Computed values

Within r2SCAN, Mn2PdPt in I4/mmm is found to have an interband part of Im ε(ω) at a photon energy of 3 eV of 16 and an interband part of Im ε(ω) at a photon energy of 5 eV of 6.3.
Ag1 Mo1 O5 Pd1 in C2/c was studied in r2SCAN, where its per-atom electron population of the occupied Ag(4d) states equals 9.7, its band center ε_4d − E$_{F}$ of occupied Ag states equals -2.29 eV, its per-atom electron population of the occupied Pd(4d) states equals 8.3, its band center ε_4d − E$_{F}$ of occupied Pd states equals -2.59 eV, its per-atom electron population of the occupied Mo(4d) states equals 3.5 and its band center ε_4d − E$_{F}$ of occupied Mo states equals -5.21 eV.